DFT results

Formula	Symmetry	System	Method	Result
NaAg4Ga2	I4/mmm	(100) surface	r2SCAN meta-GGA	specific surface energy 0.8 J m⁻²
MgPdAl	Imma, no. 74	-	r2SCAN+rVV10	theoretical band gap 0.0 eV
HfVO4	Cmmm, no. 65	-	r2SCAN meta-GGA	modulus of rigidity 117 GPa; tensile modulus 303 GPa
Li2PtH6 (lithium hexahydridoplatinate(IV))	Fm-3m, no. 225	-	Boltzmann equation in r2SCAN	r2SCAN average phonon linewidth-to-frequency ratio at 300 K 54.6 %
BaGdPd2P2	P63/mmc, no. 194	-	r2SCAN meta-GGA	formation enthalpy -1.2 eV atom⁻¹
stannite Cu2BeSnS4	-	-	r2SCAN meta-GGA	modulus of rigidity 37 GPa; tensile modulus 97 GPa
RuIr2Te6	C2/m, no. 12	-	r2SCAN meta-GGA	mean atomic volume 24 A^3/atom
Tc2N	P63/mmc, no. 194	-	phonons alone in r2SCAN, at 300 K	electron mean free path λ at 300 K (r2SCAN, with any SOC correction) 4.3 nm; intrinsic (phonon-limited) resistivity ρ at 300 K 25.30 μΩ·cm